Formula; Space group; Case; Functional; Remark; Result
orthorhombic copper(II) selenide; -; -; PBE; -; density of states within about 0.4 eV of the Fermi energy 0.384 states/eV per atom
Ag2 S6 Te1 V3; P-62m, No. 189; +2.4% uniaxial deformation along [1-100]; LDA; -; density of states within about 0.4 eV of the Fermi energy 0.475 states/eV per atom
HfMo2N3; C2/m; -1.6% uniaxial strain along [010]; PBE; -; "density of states within about 0.4 eV of the Fermi energy 0.371 states/eV per atom; strain energy Es 3.517 meV per atom; applied uniaxial stress (σ > 0 for tension) -6.175 GPa"
Ba2 Cu3 Lu1 O6; P4/mmm, No. 123; -; PW91; doubtful; density of states within about 0.4 eV of the Fermi energy 0.269 states/eV per atom
S8 Sn2 Ta1 W1; Pmm2, No. 25; -; PBE+D3(BJ); -; density of states within about 0.4 eV of the Fermi energy 0.365 states/eV per atom
LiSbTe2; Imma; -; PBEsol; doubtful; density of states within about 0.4 eV of the Fermi energy 0.231 states/eV per atom
Al1 B1 Ga1 Sb3; Cm, No. 8; -; LDA; -; density of states within about 0.4 eV of the Fermi energy 0.300 states/eV per atom
B3V3N8; P-6; -; LDA; -; density of states within about 0.4 eV of the Fermi energy 0.148 states/eV per atom
Hf5VCN5; P3m1; at 8 GPa; PBE; -; density of states within about 0.4 eV of the Fermi energy 0.393 states/eV per atom
rock-salt CdTe; Fm-3m; -; PBE; doubtful; density of states within about 0.4 eV of the Fermi energy 0.368 states/eV per atom
S2 Se2 Sn1 Ti1; Cm, No. 8; under uniaxial strain of -3.6% in the [100] direction, other dimensions fixed; PBE; doubtful: the average over energy may be far from the value at the Fermi level itself, and can even change the other way; density of states within about 0.4 eV of the Fermi energy 0.257 states/eV per atom
Mo7 N8 W1; P-6m2, No. 187; +1.6% (0001) biaxial strain; vdW-DF; -; density of states within about 0.4 eV of the Fermi energy 0.427 states/eV per atom
Al3 As2 In3 N4; P3m1, No. 156; -; r²SCAN; -; density of states within about 0.4 eV of the Fermi energy 0.053 states/eV per atom
Ge1 Ni6 Pt2 Si7; Pm, No. 6; P = 15 GPa; PBEsol; -; density of states within about 0.4 eV of the Fermi energy 0.272 states/eV per atom
Cr4 Mg1 Ni1 O8; F-43m, No. 216; -; rSCAN; doubtful; "density of states within about 0.4 eV of the Fermi energy 0.466 states/eV per atom; spin polarisation of the electronic states near the Fermi level -13.80 %"
Cr2 Hf1 N6 Ta3; Pmm2, No. 25; -; r²SCAN; -; "density of states within about 0.4 eV of the Fermi energy 0.355 states/eV per atom; spin polarisation of the electronic states near the Fermi level 11.51 %; maximum spin magnetic moment on a single atom 2.696 μ_B"